First-principles data

Calculations on interstitial H in amorphous In-Hf oxide (In:Hf = 5:1) (155-atom sample no. 1) with r2SCAN + transition-state theory (remark: a learned potential made the glass; not checked against measurements) yield a ratio of the proton's diffusivity to the deuteron's (at 100 °C) of 4.9, a ratio of the proton's diffusivity to the deuteron's (at 200 °C) of 3.1, a ratio of the proton's diffusivity to the deuteron's (at 300 °C) of 2.4 and a ratio of the proton's diffusivity to the deuteron's (at 400 °C) of 2.0.